With ωB97M-V/SMD//B3LYP-D4, we obtain for the intermediate in the aqueous cleavage of the Ge-F bond of [GeF4-F]⁻ by acid hydrolysis with H3O⁺ (3 further explicit waters, etchant at 1 mol/L, associative path; at this point: adduct) a Ge-F WBO (bond to leaving group) of 0.49, an IAO partial charge of the central Ge of 1.89 e, an IAO charge on the leaving F of -0.58 e and a Ge-O Wiberg bond order (new bond) of 0.40. Calculations on aqueous [GeF5-F]²⁻ (reactant, before attack at the bond written as a dash) with ωB97M-V/SMD//B3LYP-D4 (remark: continuum solvation is poor at so high a charge) yield a Ge-F WBO (bond to leaving group) of 0.51, an IAO partial charge of the central Ge of 1.89 e, an IAO charge on the leaving F of -0.65 e, an orbital energy of the HOMO of -11.810 eV and a lowest virtual orbital energy ε$_{L}$ (possibly a diffuse state) of 0.972 eV.